ZnCdMg₂O₄ (space group #123), -1.5% biaxial strain in the (100) plane, other dimensions held | mBJ | calculated smallest direct gap: 4.360 eV
Cd₂PbSSe₂ (space group #164), +2.4% biaxial strain in the (0001) plane | PBE0@PBE | calculated band gap: 1.42 eV
AuNi3In4 (space group P3m1) | DFT-PBE | calculated band gap: 0.00 eV
alpha-GeTe (space group R3m), at 1.5 GPa | DFT-PBEsol (remark: without LO-TO splitting) | top optical phonon: 117 cm-1; vs expt.: GeTe (rhombohedral, R3m) at ambient pressure: highest zone-centre phonon 122 cm⁻¹ (A1 mode, Raman)